Simulation summary

| compound | symmetry | case | functional | remark | result |
|---|---|---|---|---|---|
| free-standing α-Al2O3 in the corundum structure (R-3c, (01-12) slab, thickness = 8 cation layers) | - | indexed on a 4.8 × 4.8 × 13.0 Å cell, with 1 HF taken up on each face per 24 Å² cell | r2SCAN+rVV10 | not checked against measurements | spacing between cation layers 1 and 2 (counted from the surface, mean of both faces) 1.426 Å; spacing between cation layers 2 and 3 (counted from the surface, mean of both faces) 2.073 Å; spacing between cation layers 3 and 4 (counted from the surface, mean of both faces) 1.411 Å; spacing between cation layers 4 and 5 (counted from the surface, mean of both faces) 2.058 Å |
| In-Ga-Zn oxide (amorphous, 3:1:2 metal atomic ratio) | - | Zn atom (bonded to 4 O; 3.41 Å from the defect) at an O vacancy (charge +2; the missing O was bonded to 2 In and 1 Ga; nearest metals In at 2.2 Å, In at 2.5 Å, Ga at 3.0 Å, Ga at 3.1 Å and In at 3.3 Å) | HSE06 on r2SCAN geometries | such values missed their lab check; a learned potential made the glass; includes a lasting rearrangement of the glass | quadrupole coupling C_Q of ⁶⁷Zn 17.8 MHz |
| amorphous InGaZnO4 (a-InGaZnO4) | - | H atom (neighbours Zn at 1.75 Å (which has 3 O), In at 2.01 Å (4 O); nearest O at 2.70 and 2.78 Å) at an O vacancy holding one H (charge +1; as H on metal; the missing O was bonded to 1 In and 2 Zn; nearest metals Zn at 2.0 Å, In at 2.1 Å, Zn at 2.3 Å, Ga at 2.8 Å and Ga at 3.0 Å) | HSE06 on r2SCAN geometries | such values missed their lab check, which had only other elements; a learned potential made the glass | quadrupole coupling C_Q of ²H 0.052 MHz; field-gradient asymmetry η 0.15 |
| ThCr2Si2-type BaRu2As2 | - | r2SCAN structure | HSE06 + Boltzmann transport with a constant mean free path | the same calculation in r2SCAN missed its lab check | ordinary weak-field Hall coefficient at 295 K (negative if electron-like) (field along a) 8.13 ×10⁻¹⁰ m³/C; ordinary weak-field Hall coefficient at 295 K (negative if electron-like) (field along c) -10.1 ×10⁻¹⁰ m³/C; ordinary weak-field Hall coefficient at 295 K (negative if electron-like) (averaged over directions) 2.06 ×10⁻¹⁰ m³/C |
| gas-phase dissociative electron attachment e⁻ + Sn(tBu)(NMe2)2 → Sn(tBu)(NMe2) + NMe2⁻ | - | - | ωB97M-V//ωB97X-D3(BJ) | not checked against measurements | thermochemical threshold energy at 0 K 0.73 eV |
| elementary step SiBr3Cl* → SiBr3* + Cl* over the silicon-terminated (021) facet of C49-phase TiSi2 (axis convention a < c < b) | - | - | harmonic transition-state theory on r2SCAN+rVV10//rev-vdW-DF2 | the same calculation in rev-vdW-DF2 missed its lab check on barriers | log10 of the forward rate constant in s⁻¹ (200 °C) 5.3; log10 of the forward rate constant in s⁻¹ (300 °C) 6.5; log10 of the forward rate constant in s⁻¹ (400 °C) 7.5; log10 of the backward rate constant in s⁻¹ (300 °C, per site at unit coverages) -5.4; log10 of the reaction probability per collision from the gas (300 °C) -7.0 |
| AlN(10-10), with one NH2 on each top Al and one H on each top N | - | band of the antisymmetric Hf-N stretch of N bonded to two C and Hf (mixed with the rock of CH3 bonded to N; one mode per cell) at the reacting site after the step N-H* + Hf(NMe2)4 → N-Hf(NMe2)3* + HNMe2, 0.9 nm² cell | PBEsol | the product may have lower forms | mean length of the stretching bonds 2.083 Å |
| gaseous GaH3(OH2) | - | name: aquatrihydridogallium | PBE0-D3(BJ)//ωB97X-D3(BJ) | not checked against measurements | vertical ionization energy 10.14 eV; adiabatic ionization energy 9.05 eV; adiabatic electron affinity (the anion is in loosely held pieces) 0.31 eV; anion vertical detachment energy (the anion is in loosely held pieces) 1.44 eV |
| clean Si(111)-2×2 with adatoms | - | band of the Si-B stretch of BH2 bonded to Si (mixed with the motion of the slab's own bonds; one mode per cell) at the reacting site after the step BH3(g) → BH2* + H* (at an adatom and the nearest rest atom (bare Si and bare Si)), 1.5 nm² cell | rev-vdW-DF2 | the product may have lower forms | harmonic wavenumber 641 cm-1 |
| AlSb | F-43m | Si on Sb's site at the intrinsic stacking fault on (111), charge -1 | r2SCAN (VASP) | not checked against measurements; uncertain by about 0.005 eV from the potential step across the fault | segregation energy (on the site nearest the fault plane, negative if bound, from the side of the polar fault on which the guest's energy is lower) 0.040 eV; segregation energy (on the lowest site near the fault, negative if bound, from the side of the polar fault on which the guest's energy is lower) 0.012 eV |
| monoclinic ZrO2 | P21/c | La on Zr's site next to interstitial H, charge -2, C1 symmetry, local vibrational mode: the 3rd highest of 3 | r2SCAN | - | share of the mode's kinetic energy (on the defect's H) 0.85; share of the mode's kinetic energy (on an O 2.32 Å from the defect's H) 0.06; share of the mode's kinetic energy (on an O 2.26 Å from the defect's H) 0.03 |
| In-Ga-Zn oxide (amorphous, 1:4:1 metal atomic ratio) | - | In atom (bonded to 6 O; 3.88 Å from the defect) at interstitial H (charge -1; as H on metal; nearest metals Ga at 1.6 Å, Ga at 2.2 Å, Ga at 3.2 Å, Ga at 3.3 Å and In at 3.4 Å) | r2SCAN | not checked against measurements; a learned potential made the glass; usually not the lowest form at this charge; includes a lasting rearrangement of the glass; without the cell's charged background, about 0.2 eV higher per unit of positive charge; with the core hole its sign may differ | initial-state In 1s binding-energy shift (relative to its element's mean in the defect-free film) -0.10 eV; initial-state In 1s binding-energy shift (relative to the same atom without the defect) -0.01 eV |
| one I solute atom at a top-plane substitutional site of the Ru(10-15) stepped surface | - | I relaxes off the site | rev-vdW-DF2 | - | height of I above the clean surface's top atoms 1.15 Å; displacement of I from the lattice site 1.34 Å; distance from I to the nearest Ru 2.79 Å; Bader charge of I -0.20 e; largest displacement of a host atom 0.10 Å |
| an isolated pair of neutral H and Al atoms | - | lowest electronic state found, relative to the separate atoms | scalar-relativistic Hartree-Fock | not checked against measurements | interaction energy (1.2 Å apart) -0.204 eV; interaction energy (1.3 Å apart) -1.219 eV |
| the gas-phase reaction Al(N(CH3)2)2(Me-amd) → Al(CH3NCH2)(N(CH3)2)(Me-amd) + H | - | Me-amd: N,N'-dimethylacetamidinate | optB88-vdW//PBE0-D3(BJ) | not checked against measurements | reaction enthalpy at 298 K 358.5 kJ/mol |
| ordered Ga0.125Al0.875N | Cm | La substitutional on Al, an ordered alloy, on the 2a site with 4 N neighbours at a mean 1.90 Å | r2SCAN with HSE06 band edges | - | highest stable charge 1 e; lowest stable charge 0.00 e |
| [Sc(OH)3(H2O)3] (solvent: water) | - | octahedral, singlet | ωB97M-V/SMD//B3LYP-D4 with 12 explicit outer waters | - | mean total intrinsic atomic orbital charge on the outer waters 0.04 e |
| pair of neutral Ca and Co atoms in vacuum | - | lowest electronic state found, spin-unrestricted | scalar-relativistic LDA | unlike r2SCAN's | net number of unpaired spins (0.4 Å apart) 1 |
| In-Ga-Zn oxide (amorphous, 5:1:3 metal atomic ratio) | - | O atom (bonded to 1 Ga and 2 Zn at 1.84 to 1.95 Å), defect-free, quenched sample 3 | LAK on r2SCAN geometries | such values missed their lab check; a learned potential made the glass | quadrupole coupling C_Q of ¹⁷O 4.14 MHz |
| amorphous SiO2 with 4.1 OH per nm² | - | reaction Mo(CO)6 → Mo(CO)5* + CO at a full inhibitor layer of bis(dimethylamino)dimethylsilane (bound by SiMe2(NMe2)2 + H* → SiC4H12N* + C2H7N; 2.1 per nm²), less one molecule per cell,, 1.45 nm² cell, gas at 10 Pa | transition-state theory on rev-vdW-DF2//r2SCAN+rVV10 | not checked against measurements; one patch of a glass that a learned potential made; the reference layer relaxed to a lower form; the slab has a lower form; with estimated vibrations | log10 of the net rate per site in s⁻¹, ignoring competing reactions (150 °C) -12.4; log10 of the net rate per site in s⁻¹, ignoring competing reactions (250 °C) -10.0; log10 of the net rate per site in s⁻¹, ignoring competing reactions (350 °C) -8.3 |
| gas-phase ion-pair formation e⁻ + GeH(NMe2) → Ge(NMe2)⁺ + H⁻ + e⁻ | - | - | B2GP-PLYP-D3(BJ)//ωB97X-D3(BJ) | not checked against measurements | thermochemical threshold energy at 0 K 8.75 eV |
| SiHCl3(a) → SiHCl2(a) + Cl(a) on the W(110) facet | - | - | r2SCAN+rVV10//rev-vdW-DF2 | the same calculation in rev-vdW-DF2 missed its lab check; it probably has a faster way to split; the saddle is mainly another motion than the bond's breaking | activation barrier from the adsorbed reactant 0.07 eV; energy of the transition state relative to the gas-phase reactant -0.65 eV |
| aqueous conversion of [TiF(H2O)5]³⁺ (octahedral, singlet) to [TiF(H2O)7]³⁺ (dodecahedral, singlet) | - | balanced by liquid water | r2SCAN-D4/SMD//B3LYP-D4 with no outer waters | not checked against measurements | standard Gibbs energy change at 25 °C 12.9 kJ/mol |
| zircon-type ZrSiO4 | - | interstitial H atom, charge +1, atom: Zr with 8 O at 2.09 to 2.49 Å, 2.9 Å from the defect | r2SCAN ΔSCF | such values missed their lab check, which had only other elements | core-level Zr 3d binding-energy shift (relative to the perfect crystal) 0.45 eV; initial-state part of the Zr 3d shift (relative to the perfect crystal) 0.44 eV; final-state (screening) part of the Zr 3d shift (relative to the perfect crystal) 0.01 eV |